We ran mBJ+SOC on LiKTe in P4/nmm (remark: doubtful) and found that its hole effective mass (harmonic mean over directions) is 0.845 m_0.

We ran PBEsol on Ga2InP2As in P3m1 and found that its hole effective mass (harmonic mean over directions) is 0.122 m_0, its VRH shear modulus G is 41.03 GPa, its polycrystalline Young's modulus (Hill) is 103.4 GPa, its elastic stiffness constant C11 is 132.2 GPa and its elastic stiffness constant C12 is 43.77 GPa.

We ran PBE+D3(BJ) on AlBP2 in P-4m2 (at 15 GPa) (remark: doubtful: the gap is so narrow that the bands may be inverted) and found that its hole effective mass (harmonic mean over directions) is 0.315 m_0.

We ran LDA on zinc-blende BN and found that its hole effective mass (harmonic mean over directions) is 0.526 m_0.